Simulation summary

hafnium zirconate (HfZrO₄) (#2), hafnium-site sodium, atomically ordered alloy by HSE06 -> nearest-neighbour Na–O distance, charge state -3 2.19 Å, magnitude of the Na displacement from its lattice site for defect charge -3 0.07 Å